First-principles data

Within r2SCAN+rVV10, from the Fermi surface, cubic BiPdSe [No. 198] is found to have a ⟨ħω_p⟩ of 2.90 eV.